Computed values

- olivine-type calcium thiosilicate, window: 120 400: GGA-PBEsol strongest Raman line between 120 and 400 cm⁻¹ 388 cm⁻¹, scattering efficiency of the strongest Raman line between 120 and 400 cm⁻¹ 322.3 10⁻⁹ per cm and steradian, scattering efficiency of all the Raman lines between 120 and 400 cm⁻¹, longitudinal ones aside 726.4 10⁻⁹ per cm and steradian, share of the strongest Raman line between 120 and 400 cm⁻¹ in the spectrum's area 39 %, highest vibration at Γ, without the longitudinal shift 532 cm⁻¹
- Sn3P4O12F6 in P-1, window: 120 400: r²SCAN+rVV10 strongest Raman line between 120 and 400 cm⁻¹ 223 cm⁻¹, scattering efficiency of the strongest Raman line between 120 and 400 cm⁻¹ 66.1 10⁻⁹ per cm and steradian, scattering efficiency of all the Raman lines between 120 and 400 cm⁻¹, longitudinal ones aside 171.9 10⁻⁹ per cm and steradian, share of the strongest Raman line between 120 and 400 cm⁻¹ in the spectrum's area 17 %, highest vibration at Γ, without the longitudinal shift 1173 cm⁻¹